{"formula": "antifluorite K2PtCl6", "sg": "Fm-3m", "case": "interstitial H", "xc": "HSE06", "transition level above valence band (+1/0) [eV]": 1.98, "transition level below conduction band (+1/0) [eV]": 1.09, "transition level above valence band (0/-1) [eV]": 2.57, "transition level below conduction band (0/-1) [eV]": 0.50}
{"formula": "orthorhombic BaYCuTe3", "sg": "Cmcm", "case": "N_Te, crystallographic site 4c, frac. coords. [0, 0.93, 0.25]", "xc": "r2SCAN+rVV10 with HSE06 band edges", "transition level above valence band (0/-1) [eV]": 0.02, "transition level below conduction band (0/-1) [eV]": 1.14}
{"formula": "tetragonal CdZnSe2", "sg": "I-42d", "case": "Ni_Zn, under the most favorable growth conditions for the defect", "xc": "r2SCAN+rVV10 with HSE06 band edges", "formation energy with Fermi level in mid gap [eV]": 0.51}
{"formula": "monoclinic Cr2TiTe6", "sg": "C2/m", "case": "(20-1) surface, terminated by 2 Te, with Te beneath", "xc": "r2SCAN+rVV10", "cleavage energy [meV/Å²]": 24.5, "tensile surface stress averaged over directions [N/m]": 0.4}
{"formula": "4H-SiC", "case": "C_Si-O_i associate", "xc": "HSE06", "remark": "C_Si–O_i(+3) can rearrange into a lower defect; the host may rearrange around C_Si–O_i(+3); C_Si–O_i can rearrange into a lower defect", "binding energy (positive if they attract) (Fermi level at the valence band's top) [eV]": 1.95}
{"formula": "monoclinic In2SnSe4", "sg": "C2/m", "case": "(20-1) surface, Se-terminated, with In, Se and Sn beneath", "xc": "r2SCAN+rVV10", "tensile surface stress averaged over directions [N/m]": 0.9}
{"formula": "MgHgSe2", "sg": "P3m1", "case": "(10-10) surface, ending in HgSe over MgSe, from the bulk band edges", "xc": "r2SCAN+rVV10", "electron affinity [eV]": 5.33}
{"formula": "trigonal ZnS", "sg": "P3m1", "case": "(11-20) surface, ZnS-terminated, with ZnS beneath, from the bulk band edges", "xc": "r2SCAN", "ionization energy [eV]": 6.32, "experimental value": "ZnS (phase not stated): ionisation energy 7.5 eV"}